First-principles data

compound; symmetry; theory; result
Cs3Au2Br7; I4/mmm, no. 139; r2SCAN+rVV10; "absorption of a small sphere in water (400 to 700 nm) 14 μm²/μm³; absorption of a small sphere in water (700 to 1350 nm) 27 μm²/μm³"
LiAgPuO4; Imma, no. 74; r2SCAN; net magnetic moment 0.00 μB per atom
TiNb2Te6; C2/m; r2SCAN+rVV10; "magnetisation 0.058 T; spin polarisation at Fermi level 4 %"
Mg2Ti2Ir3; R-3m, no. 166; r2SCAN; "wavelength (dip in reflectance) 460 nm; reflectance (dip in reflectance) 42 %"